Compound & Symmetry & Case & Method & Remark & Result \\
\hline
a-InGaZnO (In:Ga:Zn = 2:3:1) & - & O atom (bonded to 1 In, 1 Ga and 1 Zn; 2.08 Å from the defect) at interstitial H (charge +1; as a hydroxyl; nearest metals Ga at 2.3 Å, Zn at 2.5 Å, In at 2.6 Å, Ga at 3.0 Å and In at 3.2 Å) & LAK on r²SCAN geometries & such values missed their lab check; a learned potential made the glass & ¹⁷O quadrupole coupling C_Q (eQV_zz/h) -4.12 MHz \\
V_O + H near the interface of a-HfO2 on a-InGaZnO4 & - & 0.8 Å into the amorphous InGaZnO4 from interface 1 & r2SCAN meta-GGA & one site in one model; a nearby site is lower; a lower state of another sort isn't counted; includes a wider rearrangement of the stack; a lower structure may be missing; the passivant doesn't stay bonded at the defect; not checked against measurements & energy of reaction for passivation, atoms referenced to H2 molecules, Fermi energy at midgap of a-InGaZnO4 (negative = exothermic) -2.00 eV \\
adsorbate-free CaO(100) & - & reaction Ca* + 2 HCl(g) + CO(g) → Ca vacancy holding 2 H + CaCl2(CO)(g) at a top Ca atom (originally bonded to 5 O), 1.37 nm² cell & r²SCAN+rVV10 & not checked against measurements & overall reaction energy, normalized per atom removed -0.26 eV \\
Ti5Si3 (pentatitanium trisilicide) & P6_3/mcm & substitutional gallium impurity at the silicon site, rich limits set by the pure elements or spontaneous vacancies, ignoring other compounds & r2SCAN meta-GGA & not checked against measurements & Ga impurity formation energy in the Ti-rich limit, referenced to bulk Ga -1.35 eV; Ga impurity formation energy in the Si-rich limit, referenced to bulk Ga 0.82 eV \\
hydroxylated monoclinic HfO2(-111), with 2.3 terminal OH and 2.3 bridging OH per nm² & - & reaction O-H* + O-SiH2(NEt2)* → (O)2SiH2* + HNEt2 (later ligand exchange; following O-H* + SiH2(NEt2)2 → O-SiH2(NEt2)* + HNEt2; the grafted Si is bonded to one O of the surface), 1.31 nm² cell & rev-vdW-DF2//r²SCAN+rVV10 & r2SCAN+rVV10 missed its lab check on barriers; other bonds change too; the path ends above the lowest product, and the step's own rise may be far lower & overall ΔE‡ including the desorption step (greatest rise from any state to any that follows it) 1.15 eV \\
β-Si3N4(0001) (6.0 NH2/nm², 6.0 NH/nm²) & - & O atom (in a molecule with no bond to the surface; bonded to H and O; donating an H bond to N; one of 2 alike) of intact adsorbed H2O2, coverage 0.67 per nm² & r²SCAN on r²SCAN+rVV10 geometries & - & O Bader charge (ground state) -0.69 e; initial-state O 1s CLS range over like atoms (max − min) 0.15 eV \\
amorphous indium-gallium oxide (2:1 In:Ga) & - & O atom (neighbours In at 2.05 Å (which has 5 O), In at 2.09 Å (5 O), In at 2.19 Å (6 O); 2.8 Å from the defect) at interstitial H (charge -1; as H on metal; nearest metals Ga at 1.6 Å, In at 2.3 Å, In at 2.9 Å, In at 3.5 Å and In at 3.6 Å) & r²SCAN ΔSCF & not checked against measurements; a learned potential made the glass; usually not the lowest form at this charge; includes a lasting rearrangement of the glass; without the cell's charged background, about 0.2 eV higher per unit of positive charge & O 1s chemical shift in binding energy, referenced to the average of all O sites in the defect-free film -0.68 eV \\
free-standing HfO2 slab (parent phase: polar orthorhombic Pca21, orientation: (100), cation layers: 6) & - & polar axis c, 1×2 cell, bare, doped with 1 Zr for Hf per 51 Å² cell, dopants in the outermost cation layer & r²SCAN on r²SCAN+rVV10 geometries & the same calculation in r2SCAN+rVV10 missed its lab check & segregation energy from the film's middle (negative if favorable) -0.139 eV per Zr \\
OH-functionalized Si(100)-(2×1) with one OH/H pair on each dimer, identically oriented throughout the row & - & reaction O-H* + O-SiH3* → (O)2SiH2* + H2 (later ligand exchange; following O-H* + SiH3(NiPr2) → O-SiH3* + HNiPr2; the grafted Si is bonded to one O of the surface), 1.18 nm² cell & HSE06-D3(BJ)//r²SCAN+rVV10 & its k-points omit Γ, so the gap may be too wide & computed thin-slab band gap with surface states for the starting surface 1.99 eV; highest occupied level of the slab relative to the vacuum level before the reaction -5.28 eV; vacuum-referenced LUMO level of the slab prior to the reaction -3.29 eV; computed transition-state bandgap of the thin slab with surface states included 2.00 eV \\
bare AlN (10-10) substrate & - & Ta atom (in Cl4Ta; bonded to 4 Cl, and to 2 N of the surface) of reacted TaCl5 (split into Cl4Ta (on Al and N) and Cl (on Al)), coverage 1.08 per nm² & HSE06 ΔSCF on r²SCAN+rVV10 geometries & not checked against measurements; other products may be lower; less sure for a transition metal in a compound & EB(Ta 4f7/2) − EB(Ta 4f7/2 of Ta bonded to 5 Cl in gas-phase TaCl5) -3.08 eV \\
splitting of surface-bound CH3OH into surface-bound CH3O and one hydrogen adatom on rhodium (111) precovered with methylcyclopentadienyl at an areal density of 1.9 nm⁻² & - & 1.57 nm² cell & rev-vdW-DF2 & - & oxygen-hydrogen distance in the activated complex (bond being broken) 1.50 Å; magnitude of the TS imaginary frequency with the slab atoms held fixed 560 cm⁻¹; net adsorbate charge at the transition state from Bader analysis -0.33 e; ZPE correction to Ea,fwd -0.19 eV \\
the reaction Ir(EtCp)(chd)(g) + 4.633 N2H4(g) → Ir(s) + 139/15 HCN(g) + 17/3 H2(g) + 56/15 CH4(g) & - & chd: 1,3-cyclohexadiene & r²SCAN+rVV10//rev-vdW-DF2 & this method missed its lab check, putting depositions too far uphill & ΔEel for the reaction 7.83 eV; ΔG_rxn (200 °C, each gas at 1 bar) -3.64 eV; ΔG_rxn (300 °C, each gas at 1 bar) -5.56 eV; ΔG_rxn (400 °C, each gas at 1 bar) -7.50 eV \\